DFT results

Arsenic incorporated on the silicon sublattice next to an interstitial hydrogen atom in 4H-SiC (at the k site of the Si sublattice, magnetization 1 μB (charge state +1) and 0 μB (charge state 0), metastable geometry in charge state +1) was studied in DD-r2SCAN (remark: one charge is never the lowest (negative U); such barriers missed their lab check, and real ones can be far lower), where its classical thermal barrier for electron capture from the 1D configuration-coordinate model, starting charge state +1 equals 1.83 eV, its Marcus electron-capture barrier, q = +1 equals 1.84 eV, its ΔE<sub>b</sub> for hole capture, q = 0 (classical, from potential energy curves along the configuration coordinate) equals 0.03 eV and its E<sub>b</sub> (Marcus), hole capture, q = 0 equals 0.01 eV.

Nitrogen incorporated on the oxygen sublattice in monoclinic ZrO<sub>2</sub> (P2<sub>1</sub>/c, #14) (O site surrounded by 3 Zr atoms averaging 2.09 Å away, m<sub>tot</sub>(q = +2) = 1 μB, m<sub>tot</sub>(q = +1) = 0 μB, q = +2 not in its ground-state configuration) was studied in DD-r2SCAN (remark: one charge is never the lowest (negative U); the host also self-traps holes; such barriers missed their lab check, and real ones can be far lower), where its ΔE<sub>b</sub> for hole capture, q = +1 (classical, from potential energy curves along the configuration coordinate) equals 0.12 eV and its E<sub>b</sub> (Marcus), hole capture, q = +1 equals 0.10 eV.

An interstitial carbon atom next to an interstitial fluorine atom in Si (net spin moment: 1 μB for charge 0, 0 μB for charge -1) was studied in DFT (r2SCAN) (remark: from an extrapolated curve; such barriers missed their lab check, and real ones can be far lower), where its ΔE<sub>b</sub> for hole capture, q = -1 (classical, from potential energy curves along the configuration coordinate) equals 0.69 eV.